| Formula | Space group | Case | Functional | Remark | Result |
|---|---|---|---|---|---|
| clean Pt(111) surface | - | C atom (bonded to 2 O and C) of intact adsorbed acetic acid, adsorption density 0.94 nm⁻² | r2SCAN on r2SCAN+rVV10 geometries | - | Bader charge of C (ground state) 1.59 e; Bader charge of C (with the core hole, counting its charge) 0.38 e; adsorbate's gain of Bader electrons with the core hole (which overstates the charge transfer) 0.82 |
| 4H-SiC | P63mc | C on Si's site next to P on Si's site, 4H polytype, charge -1, on the Si site with 4 C at 1.88 to 1.89 Å | r2SCAN | - | Bader charge of C (one atom 1.5 Å from the defect's centre) -2.46 e; Bader charge of C (one atom 1.9 Å from the defect's centre) -0.29 e; Bader charge of C (mean over 2 atoms 2.1 Å from the defect's centre) -2.06 e; Bader charge of C (mean over 2 atoms 2.5 Å from the defect's centre) -2.49 e; Bader charge of Si (mean over 2 atoms 2.8 Å from the defect's centre) 2.75 e; Bader charge of C (one atom 2.9 Å from the defect's centre) -2.05 e |
| clean Cu2O(111) surface | - | C atom (in C4H10AlO; bonded to 3 H and C, and to Cu of the surface) of reacted AlMe2(OiPr) (split into C4H10AlO (on Cu and O) and CH3 (on O)), adsorption density 0.81 nm⁻² | r2SCAN on r2SCAN+rVV10 geometries | another termination may be more stable; the surface is metastable, as it has a lower form; includes a rearrangement of the slab; other products may be lower | Bader charge of C (ground state) -0.11 e; Bader charge of C (with the core hole, counting its charge) -1.14 e; adsorbate's gain of Bader electrons with the core hole (which overstates the charge transfer) 0.24 |
| β-Si3N4(0001) termination carrying 6.0 NH2 + 6.0 NH per nm² | - | C atom (in a molecule with no bond to the surface; bonded to 2 H, N and C; C-N 1.46 Å, C-C 1.53 Å; one of 5 alike) of intact adsorbed Ta(NtBu)(NEt2)3, adsorption density 0.67 nm⁻² | r2SCAN on r2SCAN+rVV10 geometries | - | Bader charge of C (ground state) 0.43 e; Bader charge of C (with the core hole, counting its charge) -0.73 e; adsorbate's gain of Bader electrons with the core hole (which overstates the charge transfer) 0.04; range of the initial-state C 1s shifts over the like atoms (highest less lowest) 0.35 eV |
| (-111)-oriented monoclinic HfO2 after surface hydroxylation (2.3 × 10¹⁴ terminal and 2.3 × 10¹⁴ bridging OH groups/cm²) | - | C atom (bonded to O and Cr, and to O of the surface) of intact adsorbed Cr(CO)6, adsorption density 0.76 nm⁻² | r2SCAN on r2SCAN+rVV10 geometries | a bond of the surface opens; less sure, as electrons probably drifted into a level that the hole pulls down | Bader charge of C (with the core hole, counting its charge) 0.41 e; adsorbate's gain of Bader electrons with the core hole (which overstates the charge transfer) 0.82 |
| clean Ge(100)-p(2×2) with buckled dimers | - | C atom (bonded to H and 2 C; one of 2 alike) of intact adsorbed MgCp2, adsorption density 0.78 nm⁻² | r2SCAN on r2SCAN+rVV10 geometries | partly dissociated, with a bond stretched by over 18% | Bader charge of C (ground state) -0.04 e |
| Si0.5Ge0.5(100), with OH on each dimer's Si and H on its Ge, on alternate sides of the row | - | C atom (in C4F6; bonded to F and 2 C, and to Ge of the surface) of reacted hexafluorobutadiene (inserted into a surface Ge-Si bond), coverage 0.82 per nm² | r2SCAN on r2SCAN+rVV10 geometries | one random arrangement of the alloy; other products may be lower | Bader charge of C (ground state) 0.35 e; Bader charge of C (with the core hole, counting its charge) -0.48 e; adsorbate's gain of Bader electrons with the core hole (which overstates the charge transfer) 0.50 |
| α-cristobalite SiO2(101) surface with 4.9 single silanol groups per nm² | - | C atom (in CH3O3Zn; bonded to 3 H and O) of the adsorbed product of the step O-ZnMe* + O3 → O-Zn(OOOMe)* (earlier: ZnMe2 binds at O-H and loses Me as CH4), adsorption density 0.61 nm⁻² | r2SCAN on r2SCAN+rVV10 geometries | the product may have lower forms | Bader charge of C (ground state) 0.45 e; Bader charge of C (with the core hole, counting its charge) -0.63 e; adsorbate's gain of Bader electrons with the core hole (which overstates the charge transfer) 0.10 |
| clean AlN(10-10) surface | - | C atom (bonded to 3 F and C; one of 2 alike) of intact adsorbed hexafluoroacetylacetone (enol), adsorption density 1.08 nm⁻² | r2SCAN on r2SCAN+rVV10 geometries | at best metastable, as a reacted form is lower | Bader charge of C (ground state) 1.69 e; range of the initial-state C 1s shifts over the like atoms (highest less lowest) 0.32 eV |
| bare GaAs(110) | - | C atom (bonded to 3 H and Pt; C-Pt 2.06 Å; one of 2 alike) of intact adsorbed Pt(MeCp)Me3, coverage 0.74 per nm² | r2SCAN on r2SCAN+rVV10 geometries | partly dissociated, with a bond stretched by over 18% | Bader charge of C (ground state) -0.07 e; range of the initial-state C 1s shifts over the like atoms (highest less lowest) 0.33 eV |
| a-Ta2O5 between two TiN(001) contacts (5.2 extra O/nm²) | - | added C atom (bonded to 1 N at 1.39 Å and 4 Ti at 2.15 to 2.25 Å; in the electrode's outer plane) at C on O's site (in the electrode's outer plane) in a stack | r2SCAN | one small model of the interface; includes a wider rearrangement of the stack; atoms move off their sites | Bader charge of C (ground state) -0.84 e |
| hydroxyl-terminated α-Al2O3(0001) at a bridging OH coverage of 15.3 nm⁻² | - | C atom (in C2H5Al; bonded to 3 H and C) of the adsorbed product of the step O-H* + O-AlEt2* → (O)2AlEt* + C2H6 (earlier: AlEt3 monomer binds at O-H and loses Et as C2H6), adsorption density 0.73 nm⁻² | r2SCAN on r2SCAN+rVV10 geometries | the product may have lower forms | Bader charge of C (ground state) 0.01 e |
| NH/TiN(111) (1 ML, bulk-continuation N sites) | - | C atom (in C2H6In; bonded to 3 H and In; one of 2 alike) of the adsorbed product of the step N-H* + InMe3 → N-InMe2* + CH4, adsorption density 1.08 nm⁻² | r2SCAN on r2SCAN+rVV10 geometries | an idealized termination; the product may have lower forms | Bader charge of C (ground state) -0.41 e; range of the initial-state C 1s shifts over the like atoms (highest less lowest) 0.07 eV |
| (2×1)-reconstructed bare diamond(100) surface with unbuckled dimers | - | surface C atom (bonded to 3 C, and to O of the adsorbate; 0.1 Å above the adsorbate-free surface's top heavy atom) beside reacted H2O (split into OH (on C) and H (on C)), adsorption density 0.99 nm⁻² | r2SCAN on r2SCAN+rVV10 geometries | other products may be lower | Bader charge of C (ground state) 0.61 e; Bader charge of C (with the core hole, counting its charge) -0.40 e |
| clean W(110) surface | - | C atom (bonded to H, 2 C and Mo; C-C 1.45 to 1.48 Å, C-Mo 2.27 Å) of intact adsorbed Mo(C6H6)2, adsorption density 0.88 nm⁻² | r2SCAN on r2SCAN+rVV10 geometries | partly dissociated, with a bond stretched by over 18% | Bader charge of C (ground state) -0.17 e; Bader charge of C (with the core hole, counting its charge) -1.18 e; adsorbate's gain of Bader electrons with the core hole (which overstates the charge transfer) 0.92 |
| bare Co(0001) | - | C atom (in CO; bonded to O, and to 3 Co of the surface) of reacted COS (split into CO (on Co) and S (on Co)), coverage 1.19 per nm² | r2SCAN on r2SCAN+rVV10 geometries | other products may be lower | Bader charge of C (ground state) 0.59 e; Bader charge of C (with the core hole, counting its charge) -0.07 e; local spin moment of C (ground state) -0.05 μB; local spin moment of C (with the core hole) -0.14 μB; adsorbate's gain of Bader electrons with the core hole (which overstates the charge transfer) 1.11 |